{"formula": "ordered GaSe0.5S0.5", "case": "sheet", "xc": "LDA", "electron affinity [eV]": 4.14}
{"formula": "TeAsCl", "case": "sheet", "xc": "LDA", "remark": "doubtful", "electron affinity [eV]": 5.39}
{"formula": "Bi3AsS3", "sg": "P21/m, monoclinic", "case": "(010) facet, film thickness 10.3 Å", "xc": "HSE06", "electron affinity [eV]": 4.39}
{"formula": "tetragonal YNbO4", "sg": "I41/a", "case": "(001) surface, 8.2 Å film", "xc": "r²SCAN", "electron affinity [eV]": 3.38}
{"formula": "In3Ga3S2Te4", "sg": "Cm, monoclinic", "case": "sheet, 3L", "xc": "revTPSS", "electron affinity [eV]": 4.08}
{"formula": "NaGaO2", "case": "(010) film, ~7 Å thick, outermost Na replaced by K", "xc": "PBEsol", "electron affinity [eV]": 2.49}
{"formula": "SrCrMn2F8", "sg": "Cmmm, orthorhombic", "case": "(010) facet, film thickness 11.1 Å", "xc": "HSE06", "remark": "not the ground state", "electron affinity [eV]": 2.44}
{"formula": "ZnTeMoO6", "sg": "P21212, orthorhombic", "case": "sheet, 1 ML", "xc": "TM", "electron affinity [eV]": 4.59}
{"formula": "Sr2AuBi", "sg": "Fm-3m, cubic", "case": "(110) facet, film thickness 11.1 Å", "xc": "HSE06", "electron affinity [eV]": 2.74}
{"formula": "ordered Mg0.5Cd0.5S", "sg": "Cm, monoclinic", "case": "(010) facet, film thickness 4.1 Å", "xc": "HSE06", "electron affinity [eV]": 3.21}
{"formula": "Cs2Pb2STe2", "sg": "C2/m, monoclinic", "case": "(010) facet, film thickness 5.2 Å", "xc": "HSE06", "electron affinity [eV]": 1.56}
{"formula": "Sn3Se3S", "case": "neutral Sn-on-Se antisite (2-fold site) in a sheet, cell size N_atoms = 28", "xc": "WC", "remark": "doubtful", "electron affinity [eV]": 4.34}
{"formula": "Ge3O4", "case": "(010) film, roughly 12 angstroms thick", "xc": "optPBE-vdW", "electron affinity [eV]": 4.18}
{"formula": "ordered HgS0.5Te0.5", "sg": "I-42d, tetragonal", "case": "(110) facet, film thickness 8.8 Å", "xc": "PBEsol", "electron affinity [eV]": 4.51}
{"formula": "CsK2OsO4", "sg": "I-4m2, tetragonal", "case": "(100) facet, film thickness 6.4 Å", "xc": "HSE06", "electron affinity [eV]": 2.00}
{"formula": "ZrSnS4", "case": "neutral Zr vacancy in a sheet, 36-atom cell", "xc": "HSE06", "remark": "doubtful", "electron affinity [eV]": 4.85}
{"formula": "Li2Ba2SbBi", "sg": "P-6m2", "case": "(11-20) surface, 12.3 Å film", "xc": "HSE06", "electron affinity [eV]": 2.57}
{"formula": "KAsF6", "sg": "C2/m, monoclinic", "case": "(001) facet, film thickness 4.2 Å", "xc": "LDA", "electron affinity [eV]": 3.72}
{"formula": "GeTe", "case": "sheet", "xc": "LDA", "electron affinity [eV]": 4.09}
{"formula": "InAlSe3", "case": "sheet", "xc": "HISS", "remark": "doubtful", "electron affinity [eV]": 4.83}
{"formula": "ordered Cd0.5Hg0.5S", "sg": "P3m1, trigonal", "case": "(11-20) facet, film thickness 8.3 Å", "xc": "HSE06", "electron affinity [eV]": 4.14}
{"formula": "CdIn4Sb4S", "sg": "R3m, rhombohedral", "case": "(11-20) facet, film thickness 4.5 Å", "xc": "HSE06", "electron affinity [eV]": 3.48}
{"formula": "MgBi2O6", "sg": "P42/mnm, tetragonal", "case": "(001) facet, film thickness 9.8 Å", "xc": "PBEsol", "electron affinity [eV]": 6.56}
{"formula": "ordered CdS0.2Se0.8", "sg": "I-4, tetragonal", "case": "(100) facet, film thickness 14.3 Å", "xc": "HISS", "electron affinity [eV]": 4.73}
{"formula": "K2Na2ThO4", "sg": "C2/m, monoclinic", "case": "(001) facet, film thickness 14.2 Å", "xc": "HSE06", "electron affinity [eV]": 0.78}
{"formula": "CsRbOsO4", "sg": "I-4, tetragonal", "case": "(100) facet, film thickness 6.6 Å", "xc": "PBEsol", "electron affinity [eV]": 2.38}
{"formula": "GdTaO4", "sg": "P2/c, monoclinic", "case": "(010) facet, film thickness 10.9 Å", "xc": "HISS", "remark": "doubtful: the k-points may have missed a band edge, or a crossing of bands", "electron affinity [eV]": 2.72}
{"formula": "FrNbF6", "sg": "R-3", "case": "(11-20) surface, 8.1 Å film", "xc": "TM", "electron affinity [eV]": 3.83}
{"formula": "InCdBr3", "sg": "Pnma, orthorhombic", "case": "(010) facet, film thickness 8.1 Å", "xc": "HISS", "electron affinity [eV]": 2.57}
{"formula": "SnGe2Se2Te", "sg": "Cmc21", "case": "(110) surface, 17.1 Å film", "xc": "LDA", "electron affinity [eV]": 3.95}
{"formula": "SrNiF4", "case": "(010) film, about 7 Å thick (on the ordered crystal's own axes), with H for the outermost F", "xc": "PBEsol", "electron affinity [eV]": 4.65}
{"formula": "Pb3CdSeTe3", "sg": "Cm, monoclinic", "case": "(010) facet, film thickness 11.0 Å", "xc": "HISS", "electron affinity [eV]": 3.93}